Q: What does r²SCAN give for tetragonal Cs₂NaSbSe₄ (space group I4̄2m)?
A: The computed min. direct gap is 2.067 eV.